Computed values

According to r²SCAN+rVV10, oxygen-deficient ferroelectric o-phase ZrO$_2$ (Pca2_1), uncompensated, O-site vacancy fraction 3.12% ((111) film, in-plane strain -2% (biaxial), Zr$_{32}$O$_{62}$ cell, uniform P → −P path via the tetragonal structure) (remark: not checked against measurements) has a polarization switching barrier of 38.0 meV per formula unit, an energy difference between the reversed and initial states at fixed dopant positions of -2.2 meV per formula unit, a c-axis spontaneous polarization, half the polarization change on switching of 61.1 μC/cm2 and an out-of-plane spontaneous polarization of 36.5 μC/cm2. According to r²SCAN on HSE06 geometries, Zr on the Al site complexed with B on the Al site (ZrAl–BAl) in wurtzite aluminum nitride (space group P6$_3$mc) (charge -1, spin 1, about Cs symmetry, nucleus: B with 3 N at 1.45 to 1.54 Å, part of the defect, 2.98 Å from the atom with the most spin) (remark: sensitive to the k-mesh) has a ¹¹B quadrupolar coupling constant C$_Q$ of 3.52 MHz and a Voronoi spin population of the atom of 0.023 electrons. At the LAK on r²SCAN geometries level, an O atom (bonded to 3 In; 3.14 Å from the defect) at an O vacancy (charge +2; the missing O was bonded to 2 In and 2 Zn; nearest metals In at 2.1 Å, In at 2.2 Å, Zn at 2.4 Å, Zn at 2.7 Å and Zn at 3.3 Å) in amorphous In-Zn mixed oxide with a molar In-to-Zn ratio of 1:1 (remark: such values missed their lab check; a learned potential made the glass; the sign means little, as η is near 1) shows a C_Q (e²qQ/h) of ¹⁷O of 3.28 MHz. According to PBEsol on HSE06 geometries, Mo on Zr's site in monoclinic ZrO2 (space group P21/c) (charge +1, spin 1/2, about C1 symmetry, nucleus: Mo with 7 O at 1.88 to 2.31 Å, part of the defect and with the most spin) (remark: not checked against measurements) has a C$_Q$(⁹⁵Mo) of 9.52 MHz. According to ωB97M-V/SMD//B3LYP-D4, the aqueous cleavage of the B-O bond of [B(OH)F2-OSiH3]⁻ (a cluster model of borosilicate glass) by HF with H3O⁺ (dissociative (D) path, 3 added explicit waters, 1 M preassembled etchant) (remark: this method missed its lab check) has an activation free energy at 25 °C (largest rise from the reactants or any earlier minimum) of 50.7 kJ mol⁻¹ and a log₁₀(k$_{TST}$/s⁻¹) per bond (25 °C, [preassociated etchant] = 1 M) of 3.9. At the optB88-vdW//rev-vdW-DF2 level, HCOOH* → CHOH* + O* on Ir(211) precovered with 1.6 hfac nm⁻² (1.82 nm² cell, hfac: hexafluoroacetylacetonate) (remark: the same calculation in rev-vdW-DF2 missed its lab check on clean surfaces' barriers; the clean surface's cell may differ in width) shows a ΔE$_{TS}$ relative to the clean surface (gas-phase reference for both) of -0.03 eV. At the binary-encounter-Bethe (BEB) theory on G0W0 levels//ωB97X-D3(BJ) level, gaseous InMe3(C2H4) (name: (ethylene)trimethylindium) (remark: not checked against measurements) shows an electron-impact total ionization cross section (TICS) at 10 eV of 0.366 Å², an electron-impact total ionization cross section (TICS) at 12 eV of 1.20 Å², an electron-impact total ionization cross section (TICS) at 15 eV of 3.39 Å², an electron-impact total ionization cross section (TICS) at 20 eV of 7.92 Å², an electron-impact total ionization cross section (TICS) at 30 eV of 14.4 Å² and an electron-impact total ionization cross section (TICS) at 50 eV of 19.5 Å². According to BEEF-vdW on rev-vdW-DF2 geometries, an ordered monolayer of C6H6O (R-OH → RO* + ½ H2, R = phenyl) on bare (100)-oriented TiN surface (3.2 molecules/nm², 2 per cell) (remark: this kind of calculation missed its lab check; such changes were mostly too negative; a ring has leant over, and binds through its carbons) has a work function difference (coated minus uncoated) of 1.01 eV.